Computed values

NiCo2Ge6 [P-3m1, no. 164] was studied in DFT-PBE (remark: doubtful: it includes the strain energy of another functional's geometry), where its ΔHf equals -0.11 eV/atom. Within rigid-ion Morse (force field), Li2O [Fm-3m] (+2.4% biaxial strain in the (110) plane) is found to have a strain energy per atom of 6.275 meV atom⁻¹ and a mean biaxial stress (tension positive) of 4.950 GPa. ZnMg2O3 [Pmmm, no. 47] (at 6 GPa) was studied in DFT-PBEsol, where its mean atomic volume equals 9.2 A^3/atom. Ta2LaLuO8 [P2, no. 3] was studied in DFT-PBEsol, where its ΔHf equals -3.34 eV/atom.